Computed values

Crystal & System & Functional & Remark & Decadic logarithm of the Eyring–Polanyi rate per bond in s⁻¹ at 80 °C with etchant at 1 mol dm⁻³ \\
\hline
the aqueous cleavage of the Si-Cl bond of Si(SiH3)3-Cl (a cluster model of silicon after a halogen's etch) by HF2⁻ & no further explicit waters, etchant at 1 mol/L, associative path & ωB97M-V/C-PCM//B3LYP-D4 & this method missed its lab check; the change with temperature is unreliable; rough, as its top isn't a saddle; with so few waters the barrier may be far off & 8.2 \\